Calculated properties

r²SCAN predicts that the (110) surface plane of tetragonal intermetallic TiCo2Be [P4/mmm, No. 123] has an E_vac − EF of 4.64 eV.
r²SCAN predicts that the (011) surface plane of monoclinic platinum germanide (Pt5Ge) [C2/m, No. 12] has an E_vac − EF of 5.29 eV.